{"compound": "the gas-phase dissociative electron attachment e⁻ + MoCl3Br → MoCl2Br + Cl⁻", "method": "B2GP-PLYP-D3(BJ)//ωB97X-D3(BJ)", "remark": "not checked against measurements", "thermodynamic threshold (T = 0 K) [eV]": 0.02}
{"compound": "the gas-phase dissociative ionization e⁻ + GaFBr2 → GaBr2 + F⁺ + 2 e⁻", "method": "B2GP-PLYP-D3(BJ)//ωB97X-D3(BJ)", "remark": "not checked against measurements", "thermodynamic threshold (T = 0 K) [eV]": 22.47}
{"compound": "gas-phase dissociative electron attachment e⁻ + AlH2(iPr) → AlH2⁻ + iPr", "method": "r2SCAN-D4//ωB97X-D3(BJ)", "remark": "not checked against measurements", "thermodynamic threshold (T = 0 K) [eV]": 1.75}
{"compound": "the gas-phase dissociative electron attachment e⁻ + SiMe2(OMe)2 → SiMe2(OMe)⁻ + OCH3", "method": "r2SCAN-D4//ωB97X-D3(BJ)", "remark": "not checked against measurements", "thermodynamic threshold (T = 0 K) [eV]": 4.06}
{"compound": "the gas-phase dissociative electron attachment e⁻ + GaMe(NMe3) → Ga(NMe3) + CH3⁻", "method": "ωB97M-V//ωB97X-D3(BJ)", "remark": "not checked against measurements", "thermodynamic threshold (T = 0 K) [eV]": 2.63}
{"compound": "gas-phase dissociative electron attachment e⁻ + Zr(CH2tBu)Cl3 → ZrCl3 + CH2tBu⁻", "method": "B2GP-PLYP-D3(BJ)//ωB97X-D3(BJ)", "remark": "not checked against measurements", "thermodynamic threshold (T = 0 K) [eV]": 2.93}
{"compound": "gas-phase dissociative electron attachment e⁻ + V(O)Me3 → V(O)Me2 + CH3⁻", "method": "B2GP-PLYP-D3(BJ)//ωB97X-D3(BJ)", "remark": "not checked against measurements", "thermodynamic threshold (T = 0 K) [eV]": 2.76}
{"compound": "gas-phase DEA reaction BHI2 + e⁻ → BHI⁻ + I", "method": "PBE0-D3(BJ)//ωB97X-D3(BJ)", "remark": "not checked against measurements", "thermodynamic threshold (T = 0 K) [eV]": 2.55}
{"compound": "gas-phase DEA reaction SnF2 + e⁻ → SnF + F⁻", "method": "B2GP-PLYP-D3(BJ)//ωB97X-D3(BJ)", "remark": "not checked against measurements", "thermodynamic threshold (T = 0 K) [eV]": 1.85}
{"compound": "CF2Cl⁺ + H + 2e⁻ channel in electron ionization of gaseous CHF2Cl", "method": "r2SCAN-D4//ωB97X-D3(BJ)", "thermodynamic threshold (T = 0 K) [eV]": 12.62}
{"compound": "the gas-phase dissociative ionization e⁻ + tBuOH → tBu⁺ + OH + 2 e⁻", "system": "parent molecule: tert-butanol", "method": "CCSD(T)//ωB97X-D3(BJ)", "thermodynamic threshold (T = 0 K) [eV]": 10.88}
{"compound": "Cl⁺ fragment ion production via e⁻ + SiCl2I2 → SiClI2 + Cl⁺ + 2e⁻ in the gas phase", "method": "PBE0-D3(BJ)//ωB97X-D3(BJ)", "remark": "not checked against measurements", "thermodynamic threshold (T = 0 K) [eV]": 17.27}